DFT results

hafnium oxide in Pca2_1, no. 29, O vacancy, on O bonded to 4 Hf at 2.18 Å on average, magnetization 1 μB per cell at charge +1 and 0 μB per cell at charge 0, not the lowest-energy form at charge +1
functional: r2SCAN
remark: such values missed their lab check
structural relaxation energy of the q = +1 state from the atomic positions of the q = 0 state: 0.97 eV
Huang–Rhys factor S for relaxation in charge state +1 from the geometry of charge state 0: 32
ħΩ (charge +1, +1/0 configuration coordinate): 24 meV
structural relaxation energy of the q = 0 state from the atomic positions of the q = +1 state: 0.94 eV
Huang–Rhys factor S for relaxation in charge state 0 from the geometry of charge state +1: 30
ħΩ (charge 0, +1/0 configuration coordinate): 24 meV

beta-silicon nitride, substitutional P on the N site, on N bonded to 3 Si at 1.74 Å on average, magnetization 1 μB per cell at charge -1 and 0 μB per cell at charge -2, not the lowest-energy form at charge -2
functional: r2SCAN
remark: one charge is never the lowest (negative U); such values missed their lab check
structural relaxation energy of the q = -1 state from the atomic positions of the q = -2 state: 1.89 eV
Huang–Rhys factor S for relaxation in charge state -1 from the geometry of charge state -2: 39
ħΩ (charge -1, -1/-2 configuration coordinate): 45 meV
structural relaxation energy of the q = -2 state from the atomic positions of the q = -1 state: 1.34 eV
Huang–Rhys factor S for relaxation in charge state -2 from the geometry of charge state -1: 24
ħΩ (charge -2, -1/-2 configuration coordinate): 50 meV

alpha-quartz silica, substitutional Ir on the Si site, total magnetic moment 2 μB for q = -1 and 1 μB for q = -2
functional: DD-r²SCAN
remark: such values missed their lab check
structural relaxation energy of the q = -1 state from the atomic positions of the q = -2 state: 1.18 eV
Huang–Rhys factor S for relaxation in charge state -1 from the geometry of charge state -2: 35
ħΩ (charge -1, -1/-2 configuration coordinate): 26 meV
structural relaxation energy of the q = -2 state from the atomic positions of the q = -1 state: 1.25 eV
Huang–Rhys factor S for relaxation in charge state -2 from the geometry of charge state -1: 35
ħΩ (charge -2, -1/-2 configuration coordinate): 28 meV

gallium nitride, Ru interstitial, total magnetic moment 0 μB for q = +2 and 1 μB for q = +1
functional: HISS
remark: one charge is never the lowest (negative U); such values missed their lab check
structural relaxation energy of the q = +2 state from the atomic positions of the q = +1 state: 1.00 eV
Huang–Rhys factor S for relaxation in charge state +2 from the geometry of charge state +1: 26
ħΩ (charge +2, +2/+1 configuration coordinate): 36 meV
structural relaxation energy of the q = +1 state from the atomic positions of the q = +2 state: 0.95 eV
Huang–Rhys factor S for relaxation in charge state +1 from the geometry of charge state +2: 25
ħΩ (charge +1, +2/+1 configuration coordinate): 34 meV

diamond cubic Si in Fd-3m, Zn on Si's site next to a vacancy of Si, net spin 0 μB at charge 0 and 1 μB at charge -1
functional: HISS
remark: it has rearranged away from the named sites; such values missed their lab check
structural relaxation energy of the q = 0 state from the atomic positions of the q = -1 state: 0.10 eV
structural relaxation energy of the q = -1 state from the atomic positions of the q = 0 state: 0.32 eV